{"formula": "TlCdSbCl6(11-20) surface", "sg": "P312", "case": "film 6.8 angstroms in thickness", "xc": "r²SCAN", "theoretical lowest direct band-gap energy E_dir [eV]": 3.970}
{"formula": "Cd3Hg2S5", "sg": "Imm2", "case": "(010) surface, 10.3 Å film", "xc": "PET-OMat-S (machine-learned potential)", "surface energy σ [J/m^2]": 0.19}
{"formula": "RbCuTe3", "sg": "C2/c", "xc": "PBEsol", "remark": "without LO-TO splitting", "highest-frequency Γ mode without LO–TO splitting [cm-1]": 189}
{"formula": "CrRh2", "sg": "I4/mmm", "xc": "r2SCAN+rVV10", "remark": "doubtful: it includes the strain energy of another functional's geometry", "formation enthalpy [eV/atom]": 0.01}